## InSbSe3, atomically thin sheet
GGA-PBE results
remark: doubtful
electron affinity: 5.11 eV

## PtAl (space group P4/mmm), (110) slab, 13.7 Å thin film
AM05 results
remark: doubtful: it includes the strain energy of another functional's geometry
surface energy: 1.08 J/m²

## Mn2P2As3Cl3 (space group P31m)
rev-vdW-DF2 results
lattice constant a: 6.635 Å
lattice constant c: 5.533 Å
density: 3.959 g/cm³
mean distance to the nearest neighbour: 2.420 Å
mean distance from Cl to its 2 nearest neighbours: 2.441 Å

## CoFe, (11-20) surface slab, thickness of about 9 Å, with substitution of the outermost Fe by Mo
r2SCAN+rVV10 results
remark: doubtful
density of states within about 0.2 eV of the Fermi level: 0.899 states/eV per atom
spin polarisation near the Fermi level: -24.55 %
largest spin moment on one atom: 2.806 μB